[hybrid DFT (HSE06)] F₁₂NiRh₂ in P-1, #2: calculated monolayer bandgap E_g = 1.98 eV
[DFT (r2SCAN)] O₂Ru in P4₂/mnm, #136, dilute Ba_{Ru} center (remark: with a chemical potential of -1.38 eV for the replaced atom): solution enthalpy referenced to the pure solute element = -1.82 eV